First-principles data

compound, symmetry, system, functional, remark, formation energy [eV]
NbFeCo4, F-43m, "neutral Nb-on-Fe antisite, 24-atom cell, from the pure elements", DFT-r2SCAN, doubtful: it includes the strain energy of another functional's geometry, 0.61
Sc4Pt2PdCu, R-3m, "neutral Pd vacancy defect, 32-site supercell, all Δμ = 0 relative to the elemental phases", DFT-HSE06, doubtful: it includes the strain energy of another functional's geometry, 2.09
B6N3P2As, P3m1, "neutral As vacancy, 48-atom cell, from the pure elements", r2SCAN+SOC, doubtful: it includes the strain energy of another functional's geometry, 2.24
VCuGa2, P4/mmm, "neutral Ga-on-vanadium antisite, 32-site supercell, all Δμ = 0 relative to the elemental phases", r2SCAN+SOC, -, 2.73
Cr2Ta2C3, P-1, "neutral native Cr interstitial, 35-site supercell, all Δμ = 0 relative to the elemental phases", r2SCAN-L, doubtful: it includes the strain energy of another functional's geometry, 4.31
Sc3Se, Pnma, "neutral Se vacancy defect, Se-rich limit, 32-atom supercell", MACE-MPA-0 (machine-learned potential), -, 3.74
ordered Ge0.25Si0.75, Pmm2, "neutral Ge-on-Si antisite (next to 1 Ge and 3 Si), Ge-rich limit, 32-atom supercell", optB86b-vdW, doubtful: it includes the strain energy of another functional's geometry, 0.11
ordered Ga0.375Al0.625As, Cm, "neutral As-on-Ga antisite (site 2 of 2), 64-site supercell, all Δμ = 0 relative to the elemental phases", PET-OMAD-S (machine-learned potential), -, 1.77
La5As4Bi, R-3m, "neutral La vacancy defect (site 1 of 3), 40-site supercell, all Δμ = 0 relative to the elemental phases", PET-MAD-S 1.6 (machine-learned potential), -, 6.28
CdZnSSe, Pmm2, "neutral S vacancy defect (site 1 of 3), 24-site supercell, all Δμ = 0 relative to the elemental phases", PBEsol+D3(BJ), -, 3.24
Au5AgGa2, I4/mcm, "neutral Ga vacancy, 32-atom cell, from the pure elements", DFT-r2SCAN, -, -0.01
NbTi3O8, C2/m, "neutral O vacancy defect (site 2 of 3), 36-site supercell, all Δμ = 0 relative to the elemental phases", DFT-r2SCAN, -, 5.73
ZrNbW4, F-43m, "neutral Nb-on-W antisite, 24-atom cell, from the pure elements", DFT-HSE06, doubtful: it includes the strain energy of another functional's geometry, -0.03
Mg14NbCu, P-6m2, "neutral H interstitial, 48-atom cell, from the pure elements", rev-vdW-DF2, doubtful: it includes the strain energy of another functional's geometry, -0.16
HfZr6N7, C2/m, "neutral N vacancy defect (site 3 of 4), 28-site supercell, all Δμ = 0 relative to the elemental phases", DFT-r2SCAN, -, 3.53
PuTe2, P4/nmm, "neutral Te vacancy defect (8-fold site), Te-rich limit, 24-atom supercell", DFT-PBEsol, -, 0.46